First-principles data

* zinc-blende gallium phosphide (F$\bar{4}$3m), Sb dopant on a Ga site, charge -1, spin 1/2, about C3v symmetry, nucleus: P with 4 Ga at 2.36 to 2.37 Å, 6.65 Å from the atom with the most spin, mean of 3 alike: hybrid DFT (HSE06) (remark: the isotropic part lacks core polarization) isotropic ³¹P hyperfine coupling a 30.5 MHz, axial ³¹P hyperfine coupling b (A∥ = a + 2b) 2.21 MHz